First-principles data

tetragonal AsBaMn$_{2}$P [I4mm], (100) face, 3.8 Å film | r²SCAN (remark: doubtful: it includes the strain energy of another functional's geometry) | specific surface energy: 0.93 J m⁻²
tetragonal CGeMn$_{3}$ [I4/mcm], nitrogen-on-carbon substitution, 1 in 8 | PBEsol (remark: doubtful) | substitution energy: -1.02 eV
cubic CuHfRhZn [F$\bar{4}$3m], (110) face, 8.7 Å film | r²SCAN | specific surface energy: 1.63 J m⁻²
tetragonal Fe$_{4}$Pt [I4/m], (110) face, 4.6 Å film | r²SCAN | E$_{vac}$ − E$_{F}$: 3.89 eV
Y6NiSb2 [P-62m], Ta substituting for Y (11-fold site), 1 in 18 | HSE06 (remark: doubtful) | substitution energy: 2.36 eV
monoclinic Ba$_{2}$CaMoO$_{6}$ [C2/m], (010) face, 5.9 Å film | HSE12s+SOC | EA: 1.94 eV
NiCu4Al5 [P4/mmm], (101) surface, 11.6 Å film | TASK | DOS within ~0.2 eV of E$_{F}$: 0.270 states/eV per atom
trigonal NiPdSn$_{2}$ [P$\bar{3}$m1], (11$\bar{2}$0) face, 8.0 Å film | optB86b-vdW | DOS within ~0.2 eV of E$_{F}$: 0.646 states/eV per atom
monoclinic In$_{2}$N$_{4}$ScY [P2$_{1}$/m], lanthanum-on-yttrium substitution, 1 in 4 | r²SCAN | substitution energy: 1.46 eV
Sc8C3O [R-3m] | SOGGA | DOS within ~0.4 eV of E$_{F}$: 0.712 states/eV per atom
orthorhombic CuPt$_{2}$ [Cmcm], (001) face, 7.7 Å film | PBEsol | DOS within ~0.2 eV of E$_{F}$: 1.056 states/eV per atom
rhombohedral B$_{6}$Ce$_{5}$Fe$_{2}$ [R$\bar{3}$m], neutral cerium-site vacancy (14-fold site), 52-atom cell, from the pure elements | HSE06 (remark: doubtful: it includes the strain energy of another functional's geometry) | E$_{f}$: 1.89 eV